Calculations on Zr3SnN (space group No. 63) with DFT (r2SCAN) yield an elastic constant C11 of 213 GPa, an elastic constant C12 of 117 GPa, an elastic constant C13 of 121 GPa, an elastic constant C22 of 168 GPa, an elastic constant C23 of 104 GPa and an elastic constant C33 of 252 GPa. With r²SCAN+U, we obtain for VAs2O7 (space group No. 4) an elastic constant C46 of -21.1 GPa. Calculations on Zn3Fe4Mo6O24 (space group No. 2) with r²SCAN+U yield an elastic constant C24 of 8.5 GPa, an elastic constant C25 of -2.9 GPa, an elastic constant C26 of 4.3 GPa, an elastic constant C34 of 6.3 GPa, an elastic constant C35 of -0.8 GPa and an elastic constant C36 of 5.4 GPa. Calculations on InNbO4 (space group No. 63) with DFT (r2SCAN) yield an elastic constant C44 of 51.3 GPa, an elastic constant C55 of 37.5 GPa and an elastic constant C66 of 27.1 GPa. Calculations on BaGa2Si2 (space group No. 63) with DFT (r2SCAN) yield an elastic constant C44 of 32.2 GPa, an elastic constant C55 of 50.7 GPa and an elastic constant C66 of 35.4 GPa. Calculations on MoSb2O6 (space group No. 2) with DFT (r2SCAN) yield an elastic constant C44 of 30.9 GPa, an elastic constant C55 of 31.1 GPa, an elastic constant C66 of 38.6 GPa, an elastic constant C14 of -0.8 GPa, an elastic constant C15 of 5.2 GPa and an elastic constant C16 of 10.7 GPa. Calculations on YPtZn11 (space group No. 12) with DFT (r2SCAN) yield an elastic constant C46 of 3.3 GPa. Calculations on Sc3Ir (space group No. 62) with DFT (r2SCAN) yield an elastic constant C11 of 114 GPa, an elastic constant C12 of 62.3 GPa, an elastic constant C13 of 73.5 GPa, an elastic constant C22 of 114 GPa, an elastic constant C23 of 69.7 GPa and an elastic constant C33 of 133 GPa. Calculations on Ta4CrMn (space group P4/mmm) with DFT (r2SCAN) yield an elastic constant C11 of 391 GPa, an elastic constant C12 of 128 GPa, an elastic constant C13 of 152 GPa, an elastic constant C33 of 350 GPa, an elastic constant C44 of 65.2 GPa and an elastic constant C66 of 66.4 GPa. With r²SCAN+U, we obtain for Mg2Mn3O7 (space group No. 2) an elastic constant C11 of 231 GPa, an elastic constant C12 of 119 GPa, an elastic constant C13 of 83.5 GPa, an elastic constant C22 of 157 GPa, an elastic constant C23 of 152 GPa and an elastic constant C33 of 190 GPa. With DFT (r2SCAN), we obtain for Ca2Zn6Si3 (space group No. 189) an elastic constant C11 of 155 GPa, an elastic constant C12 of 51.1 GPa, an elastic constant C13 of 22.5 GPa, an elastic constant C33 of 157 GPa and an elastic constant C44 of 38.4 GPa. Calculations on Ta2Nb7 (space group No. 12) with DFT (r2SCAN) yield an elastic constant C11 of 222 GPa, an elastic constant C12 of 156 GPa, an elastic constant C13 of 167 GPa, an elastic constant C22 of 226 GPa, an elastic constant C23 of 159 GPa and an elastic constant C33 of 219 GPa. Calculations on V2MoCr (space group No. 166) with DFT (r2SCAN) yield an elastic constant C11 of 281 GPa, an elastic constant C12 of 108 GPa, an elastic constant C13 of 102 GPa, an elastic constant C33 of 177 GPa, an elastic constant C44 of 102 GPa and an elastic constant C14 of -14.7 GPa. Calculations on TaPd7 (space group I4/mmm) with DFT (r2SCAN) yield an elastic constant C11 of 274 GPa, an elastic constant C12 of 158 GPa, an elastic constant C13 of 164 GPa, an elastic constant C33 of 264 GPa, an elastic constant C44 of 100 GPa and an elastic constant C66 of 101 GPa. Calculations on La3Ag2N (space group No. 65) with DFT (r2SCAN) yield an elastic constant C11 of 132 GPa, an elastic constant C12 of 48.1 GPa, an elastic constant C13 of 42.0 GPa, an elastic constant C22 of 115 GPa, an elastic constant C23 of 53.4 GPa and an elastic constant C33 of 90.2 GPa. With r²SCAN+rVV10, we obtain for C2H10Ce2F10N2 (space group No. 15) an elastic constant C46 of 5.6 GPa. Calculations on PdIn8Sn2 (space group No. 12) with DFT (r2SCAN) yield an elastic constant C11 of 56.4 GPa, an elastic constant C12 of 33.9 GPa, an elastic constant C13 of 44.6 GPa, an elastic constant C22 of 60.5 GPa, an elastic constant C23 of 39.4 GPa and an elastic constant C33 of 61.8 GPa. With DFT (r2SCAN), we obtain for Sr2Zn2Ga3 (space group No. 12) an elastic constant C11 of 76.5 GPa, an elastic constant C12 of 16.6 GPa, an elastic constant C13 of 22.7 GPa, an elastic constant C22 of 101 GPa, an elastic constant C23 of 24.5 GPa and an elastic constant C33 of 88.9 GPa. Calculations on SrPdGe2Si (space group No. 107) with DFT (r2SCAN) yield an elastic constant C11 of 119 GPa, an elastic constant C12 of 65.4 GPa, an elastic constant C13 of 67.9 GPa, an elastic constant C33 of 127 GPa, an elastic constant C44 of 45.7 GPa and an elastic constant C66 of 37.7 GPa. With r²SCAN+rVV10, we obtain for Y6AlTe5 (space group No. 12) an elastic constant C11 of 106 GPa, an elastic constant C12 of 33.2 GPa, an elastic constant C13 of 47.0 GPa, an elastic constant C22 of 105 GPa, an elastic constant C23 of 47.3 GPa and an elastic constant C33 of 90.1 GPa. Calculations on BaLaAu (space group No. 107) with DFT (r2SCAN) yield an elastic constant C11 of 57.5 GPa, an elastic constant C12 of 24.6 GPa, an elastic constant C13 of 18.9 GPa, an elastic constant C33 of 41.4 GPa, an elastic constant C44 of 9.2 GPa and an elastic constant C66 of 15.4 GPa. Calculations on Cu2CdSnSe2S2 (space group No. 42) with DFT (r2SCAN) yield an elastic constant C44 of 31.1 GPa, an elastic constant C55 of 31.6 GPa and an elastic constant C66 of 13.5 GPa. With DFT (r2SCAN), we obtain for Ti2Ni-type Hf2Rh an elastic constant C11 of 223 GPa, an elastic constant C12 of 117 GPa and an elastic constant C44 of 49.8 GPa. With DFT (r2SCAN), we obtain for HfTaNiP (space group No. 11) an elastic constant C44 of 147 GPa, an elastic constant C55 of 115 GPa, an elastic constant C66 of 123 GPa, an elastic constant C15 of -1.6 GPa, an elastic constant C25 of 12.5 GPa and an elastic constant C35 of -29.4 GPa. With DFT (r2SCAN), we obtain for V4FeRu (space group P4/mmm) an elastic constant C11 of 322 GPa, an elastic constant C12 of 124 GPa, an elastic constant C13 of 101 GPa, an elastic constant C33 of 339 GPa, an elastic constant C44 of 93.3 GPa and an elastic constant C66 of 85.9 GPa. With DFT (r2SCAN), we obtain for Y3Ni4Sn2Si2 (space group No. 71) an elastic constant C44 of 38.7 GPa, an elastic constant C55 of 73.2 GPa and an elastic constant C66 of 65.3 GPa. With DFT (r2SCAN), we obtain for cotunnite SrF2 an elastic constant C11 of 118 GPa, an elastic constant C12 of 43.1 GPa, an elastic constant C13 of 51.7 GPa, an elastic constant C22 of 114 GPa, an elastic constant C23 of 54.4 GPa and an elastic constant C33 of 140 GPa. With DFT (r2SCAN), we obtain for Ca2Au3Bi (space group No. 25) an elastic constant C44 of 22.5 GPa, an elastic constant C55 of 15.1 GPa and an elastic constant C66 of 21.4 GPa. Calculations on Ru3RhGa4 (space group No. 47) with DFT (r2SCAN) yield an elastic constant C11 of 344 GPa, an elastic constant C12 of 164 GPa, an elastic constant C13 of 162 GPa, an elastic constant C22 of 363 GPa, an elastic constant C23 of 143 GPa and an elastic constant C33 of 363 GPa. With DFT (r2SCAN), we obtain for K6U2Mo4O21 (space group No. 2) an elastic constant C11 of 47.8 GPa, an elastic constant C12 of 23.6 GPa, an elastic constant C13 of 16.2 GPa, an elastic constant C22 of 57.8 GPa, an elastic constant C23 of 16.0 GPa and an elastic constant C33 of 72.9 GPa. With r²SCAN+rVV10, we obtain for BaSiAs3 (space group No. 1) an elastic constant C44 of 15.4 GPa, an elastic constant C55 of 8.7 GPa, an elastic constant C66 of 10.5 GPa, an elastic constant C14 of 0.1 GPa, an elastic constant C15 of 1.6 GPa and an elastic constant C16 of -1.2 GPa. With r²SCAN+U, we obtain for FeP4O11 (space group No. 2) an elastic constant C24 of 1.8 GPa, an elastic constant C25 of 3.4 GPa, an elastic constant C26 of -1.8 GPa, an elastic constant C34 of 7.8 GPa, an elastic constant C35 of 7.4 GPa and an elastic constant C36 of 0.3 GPa.